Calculated properties

We ran LAK on r2SCAN geometries on an O atom (bonded to 4 In; 3.88 Å from the defect) at interstitial H (charge -1; as a hydroxyl; nearest metals Ga at 2.5 Å, In at 2.6 Å, Zn at 2.8 Å, Zn at 2.9 Å and In at 3.1 Å) in InGaZnO4 (amorphous) (remark: such values missed their lab check; a learned potential made the glass; it may ionize in a larger cell; metals trap two of the electrons, and in HSE06 such forms are almost never as stable as charge +1) and found that its ¹⁷O quadrupolar coupling constant C_Q is 2.26 MHz.